Calculated properties

1. zinc blende AlN doped with 16.7% Sb on the cation sites, unstressed, disorder represented by a single Al40Sb8N48 quasirandom cell: r2SCAN+rVV10 mean Bader charge of Al 2.49 e, mean Bader charge of Sb 1.46 e, mean Bader charge of N -2.31 e
2. P21/c Hf0.5Zr0.5O2 co-doped with 3.12% Al and 3.12% Y on the cation sublattice, charge-compensated by vacancies on 1.56% of O sites, unstressed, disorder represented by a single Hf15Zr15AlYO63 quasirandom cell: r2SCAN+rVV10 mean Bader charge of Al 2.59 e, mean Bader charge of Hf 2.72 e, mean Bader charge of Zr 2.68 e, mean Bader charge of Y 2.24 e, mean Bader charge of O -1.36 e